First-principles data

Formula & Space group & System & expt. & Theory & IP [eV] \\
\hline
(112)-oriented SrFe$_{2}$(P$_{2}$O$_{7}$)$_{2}$ surface & P$\bar{1}$, no. 2 & terminated by O over half a plane of O and O, from the bulk band edges & - & HSE & 9.8 \\
Ba3Ta2VO9 & P-3m1 & (01-12) surface, ending in half a plane of O over BaTaO, from the bulk band edges & - & r²SCAN+U & 3.0 \\
(100)-oriented Ni$_{3}$GeS$_{4}$ surface & C2, no. 5 & terminated by NiGe over S, from the bulk band edges & - & HSE & 5.1 \\
(331)-oriented Rb$_{2}$TiBr$_{6}$ surface & Fm$\bar{3}$m, no. 225 & terminated by 2 Br (out of RbBr$_{3}$) over RbBr (out of RbBr$_{3}$) and Ti, from the bulk band edges & - & HSE & 7.1 \\
(10$\bar{1}$1)-oriented IrF$_{3}$ surface & R$\bar{3}$c, no. 167 & terminated by half a plane of Ir over F, from the bulk band edges & - & HSE & 7.9 \\
Ag2Al2Te3S & C2 & (11-1) surface, ending in S over AgAlTe, from the bulk band edges & - & HSE & 6.0 \\
C5H3ClCuNS & P21/c & (10-1) surface, ending in H over SCl, H and C, from the bulk band edges & - & r²SCAN+rVV10 & 4.6 \\
simmonsite (Na$_{2}$LiAlF$_{6}$) & - & (010) face, terminated by F over F, from the bulk band edges & - & r²SCAN & 9.8 \\
diopside (CaMgSi2O6) & C2/c & (110) surface, ending in O over Mg, from the bulk band edges & - & HSE & 8.6 \\
(001)-oriented NaLiCO$_{3}$ surface & P1, no. 1 & terminated by Li over 2 Li, from the bulk band edges & - & r²SCAN & 5.9 \\
(10$\bar{1}$)-oriented C$_{10}$H$_{12}$FeN$_{6}$O$_{2}$PdS$_{4}$ surface & P$\bar{1}$, no. 2 & terminated by H over CN (out of CHN), N, 2 H, half a plane of C, 2 C, half a plane of H, H, C, N, CH (out of CHN) and HS, from the bulk band edges & - & r²SCAN+rVV10 & 5.4 \\
(111)-oriented cubic CaF$_{2}$ surface & - & terminated by F over Ca, from the bulk band edges & CaF2 (Fm-3m): ionisation energy = 11.96 eV (printed as work function, Fermi energy plus half the gap) & HSE & 9.7 \\
(10$\bar{1}$)-oriented AuAsO$_{4}$ surface & C2/c, no. 15 & terminated by O over O and AuAs, from the bulk band edges & - & HSE & 9.4 \\
(100)-oriented YCu$_{7}$O$_{12}$ surface & Im$\bar{3}$, no. 204 & terminated by YCu$_{3}$O$_{4}$ over 2 O, from the bulk band edges & - & r²SCAN & 5.2 \\
(001)-oriented Mg$_{2}$FeTeO$_{6}$ surface & P1, no. 1 & terminated by Mg over 3 O and Te, from the bulk band edges & - & r²SCAN+U & 4.4 \\
(010)-oriented GaAlSe$_{3}$ surface & Cc, no. 9 & terminated by half a plane of Ga$_{2}$Se$_{2}$ over AlSe$_{2}$, from the bulk band edges & - & r²SCAN+rVV10 & 6.3 \\